orthorhombic MoTi<sub>3</sub>C<sub>3</sub> (Cmcm), (010) face
functional: DFT (r2SCAN)
work function: 4.01 eV

tetragonal Nb<sub>3</sub>Ge<sub>2</sub> (P4/mbm), (221) face
functional: DFT (r2SCAN)
work function: 4.27 eV

MnFeGa2 (I4/mmm), (111) surface
functional: DFT (r2SCAN)
work function: 4.31 eV

orthorhombic Pd<sub>6</sub>Si (Cmcm), (111) face
functional: DFT (r2SCAN)
work function: 4.88 eV

Ca2Pd4Ga3 (Cmce), (021) surface
functional: DFT (r2SCAN)
work function: 3.36 eV

NdPd2Ge (Pnma), (211) surface
functional: DFT (r2SCAN)
work function: 3.79 eV

β-Mn-type Al<sub>2</sub>W<sub>3</sub>C, (310) face
functional: DFT (r2SCAN)
work function: 4.39 eV

rhombohedral IrRu<sub>2</sub>Ba<sub>3</sub>O<sub>9</sub> (R-3m), (01-12) face
functional: DFT (r2SCAN)
work function: 3.48 eV

tetragonal CdBe<sub>4</sub>Pt<sub>5</sub> (P4/mmm), (001) face
functional: DFT (r2SCAN)
work function: 3.17 eV

orthorhombic ThTb<sub>3</sub>N<sub>4</sub> (Cmmm), (201) face
functional: DFT (r2SCAN)
work function: 1.59 eV

Ta5Ru (C2/m), (11-2) surface
functional: DFT (r2SCAN)
work function: 4.65 eV

orthorhombic SnPtLa<sub>3</sub> (Pnma), (102) face
functional: DFT (r2SCAN)
work function: 3.10 eV

La3NiPt (P21/m), (100) surface
functional: DFT (r2SCAN)
work function: 2.71 eV

orthorhombic IrFe<sub>5</sub> (Cmmm), (131) face
functional: DFT (r2SCAN)
work function: 4.90 eV

orthorhombic AlCo<sub>2</sub>Gd<sub>2</sub> (Immm), (011) face
functional: DFT (r2SCAN)
work function: 3.07 eV

Zr2Ni3 (Cmcm), (001) surface, no spin
functional: DFT (r2SCAN)
work function: 3.83 eV

CaCu5-type Fe<sub>5</sub>Th, (20-21) face
functional: DFT (r2SCAN)
work function: 3.65 eV

orthorhombic Ti<sub>2</sub>ScPN (Cmcm), (130) face
functional: DFT (r2SCAN)
work function: 3.49 eV

orthorhombic tungsten monoboride, (010) face
functional: DFT (r2SCAN)
work function: 4.56 eV

tetragonal manganese disilicide (MnSi<sub>2</sub>) (P4/mmm), (101) face
functional: DFT (r2SCAN)
work function: 4.35 eV

hexagonal Cd<sub>5</sub>Bi<sub>3</sub>O<sub>12</sub> (P-62m), (10-10) face
functional: DFT (r2SCAN)
work function: 5.52 eV

tetragonal W<sub>2</sub>ThSi<sub>2</sub>C (P4/mmm), (001) face
functional: DFT (r2SCAN)
work function: 3.04 eV

tetragonal Cu<sub>2</sub>SrSb<sub>2</sub> (P4/nmm), (110) face
functional: r²SCAN+rVV10
work function: 3.93 eV

trigonal SnSb<sub>2</sub>Te<sub>3</sub> (P-3m1), (0001) face
functional: r²SCAN+rVV10
work function: 4.97 eV

orthorhombic Ga<sub>9</sub>Ni<sub>2</sub>Y<sub>3</sub> (Immm), (130) face, spin polarisation off
functional: DFT (r2SCAN)
work function: 4.11 eV

Sc8C2N3 (C2/m), (111) surface
functional: DFT (r2SCAN)
work function: 3.12 eV

TiPd2 (I4/mmm), (103) surface
functional: DFT (r2SCAN)
work function: 4.38 eV

MgRh2Ge (Fm-3m), (110) surface
functional: r²SCAN+rVV10
work function: 4.47 eV

PtGe2 (Pnnm), (010) surface
functional: RPBE
work function: 4.41 eV

orthorhombic GaRu<sub>2</sub>Y<sub>2</sub> (Immm), (112) face
functional: DFT (r2SCAN)
work function: 3.67 eV

BaCuZn2 (Cmcm), (041) surface
functional: DFT (r2SCAN)
work function: 2.94 eV

trigonal Zr<sub>2</sub>Sc<sub>6</sub>N (P-3m1), (10-10) face
functional: DFT (r2SCAN)
work function: 3.56 eV